DFT results

According to RPBE, interstitial H at the RuAl(110)/N-terminated TiN(111) interface (one impurity atom per 1.64 nm², near-coincidence match of 13:21 surface cells, in-plane rotation 11.3°, misfit accommodated by straining TiN 1.7% and -1.2%) (remark: the same calculation in r2SCAN missed its lab check; an idealized interface, with no sites tried inside the TiN) has a Δ(2γ_int) per solute atom in the Rice-Wang model, solute on the RuAl fracture surface (negative = embrittling) of -0.80 eV. According to TASK, a three-coordinated Si dangling-bond site (all three neighbours Si) near the interface of HfO₂/SiO₂ on a Si(001) substrate (0.7 Å inside the Si from interface 4, where its bottom (001) surface meets SiO₂) (remark: one site in one model; the same calculation in HSE06 failed its lab check) has a 0/-1 trap level above the silicon valence band edge of 0.64 eV. At the r²SCAN+rVV10 level, the removal of one surface atom as MoO3(g) on monolayer MoS2, after replacing 2.9 S per nm² by O (1.40 nm² cell) (remark: not checked against measurements; an upper bound) shows an E_removal (easiest site found, any ligands from the surface) of 12.63 eV. According to RPBE//rev-vdW-DF2, the surface reaction NHN_ads → NH_ads + N_ads on single-crystal Ni(111) has an intrinsic activation energy of the surface step, from the adsorbed reactant of 0.89 eV. According to optB88-vdW//rev-vdW-DF2, Al(CH₃)₂Br adsorbed on the Al-terminated Al₃Ti(110) surface (remark: the same calculation in rev-vdW-DF2 missed its lab check on binding energies; an adsorbate has partly split; some starts fell apart, so it may be short-lived) has a G_ads (harmonic), 10 Pa, 200 °C of 0.18 eV, a G_ads (harmonic), 10 Pa, 300 °C of 0.44 eV and a G_ads (harmonic), 10 Pa, 400 °C of 0.71 eV. At the B2GP-PLYP-D3(BJ)//ωB97X-D3(BJ) level, the gas-phase dissociative electron attachment e⁻ + CF2ICF2I → CF2ICFI⁻ (as loosely held pieces) + F (parent molecule: tetrafluoro-1,2-diiodoethane) (remark: not checked against measurements) shows an Eth (thermochemical, 0 K) of 1.51 eV. At the r²SCAN+rVV10//rev-vdW-DF2 level, bond scission in CH₃NH* giving CH₃* and NH* on C49-TiSi₂(021) terminated by Si atoms (lattice constants a < c < b) (remark: not checked against measurements) shows a ΔrE for separately adsorbed species of -0.68 eV. According to r²SCAN on r²SCAN+rVV10 geometries, a C atom (bonded to 2 H, C and S) of intact adsorbed EtSH on bare Ge(100), with buckled dimers (p(2×2)) (coverage 0.78 per nm²) has a ground-state QTAIM charge of C of -0.12 e. According to optB88-vdW//rev-vdW-DF2, N₂H₄ on Cl-precovered Mo(110) (8.9 Cl/nm²) (in-plane cell area 1.12 nm²) (remark: the same calculation in rev-vdW-DF2 missed its lab check on clean surfaces; the layer rearranges into a higher form than its reference, and a lower one may exist) has an E_ads (negative if bound) of -0.49 eV and an E_ads − E_ads(clean surface), positive if weaker of 1.22 eV. According to DFT-PBEsol, a free-standing 1.2 nm thick (110) film of CoAl [Pm-3m] (6 atomic layers, with 8.9 Cl atoms/nm² adsorbed in an ordered layer on the top face, 300 K, current along [1-10]) (remark: not checked against measurements; the adsorbed atoms are so close that they probably repel and overlap) has a ballistic conductance per unit width G/W of 4.96 G₀/nm, a ballistic conductance per unit area of 0.321 ×10¹⁵ S/m², a ballistic conductance per unit area normalised by its bulk value of 0.735, a (σ/τ)/(σ/τ)_bulk at equal constant τ of 0.397 and a G_bal/G_bal,clean along the same crystal direction of 0.758. According to r²SCAN ΔSCF, an O atom (neighbours Ga at 1.86 Å (which has 3 O), Zn at 1.95 Å (4 O), In at 2.16 Å (5 O); 2.8 Å from the defect) at an O vacancy holding two H (charge 0; as two H on metals; the missing O was bonded to 2 In, 1 Ga and 1 Zn; nearest metals Zn at 2.0 Å, Ga at 2.4 Å, In at 2.5 Å, In at 2.5 Å and Ga at 3.3 Å) in a-InGaZnO₄ at a low density of 4.75 g/cm³ (remark: not checked against measurements; a learned potential made the glass) has an O 1s BE shift vs. mean O BE of the defect-free film of 0.02 eV. At the rev-vdW-DF2 on r²SCAN+rVV10 geometries level, one Cr atom on free-standing monolayer 1H-MoTe2 with one Te vacancy in the upper face (remark: the same calculation in r2SCAN+rVV10 missed its lab check) shows an E_ads at the most favorable site, referenced to the isolated atom, positive for binding of 3.09 eV, an energy of the transition state for crossing the sheet, with the free atom as zero of -0.45 eV, a ΔE_min (ref. adatom on pristine sheet) of -1.99 eV and an energy relative to an adatom on the pristine sheet at the transition state for passing through of 0.65 eV.